First-principles data

## Y2Ru2Sn2C (C2/m)
r²SCAN results
E_form: -0.6 eV per atom

## Cs4ZnBi2 (C222_1)
r²SCAN+SOC results
r2SCAN+SOC band gap: 0.60 eV

## K2NpSbO6 (Fm-3m)
HSE results
calculated band gap: 2.1 eV

## Y3P2Se (I4/mmm)
r²SCAN results
unscreened Drude plasma frequency ħω_p: 4.37 eV
minimum Drude plasma frequency over polarization directions: 4.13 eV
lowest plasmon energy ħω_pl: 1.39 eV
transparency window width above the plasmon energy: 0.27 eV
total solar absorptance of an opaque surface: 59 %
luminous transmittance of a 10 nm thick film: 58 %

## La2Zn4AlSi3 (P-4m2)
r²SCAN results
bulk elastic modulus: 85 GPa

## Li2CaZrSe4 (P2/m)
r²SCAN results
electron DOS effective mass: 0.84 mₑ
effective DOS Nc (T = 300 K): 1.9e+19 per cm³
CB1–CB2 separation: 1.29 eV
hole mass: 0.77 mₑ
mh* (DOS): 2.0 mₑ
300 K effective density of valence-band states NV: 7e+19 per cm³

## Rb2MgPu2Se6 (C2/m)
r²SCAN+rVV10 results
nearest-neighbour Mg–Se distance: 2.79 Å
nearest-neighbour Pu–Se distance: 2.82 Å
nearest-neighbour Rb–Se distance: 3.42 Å

## VPt12Ga3 (P4/mmm)
r²SCAN results
DOS at EF with SOC: 0.60 per eV per atom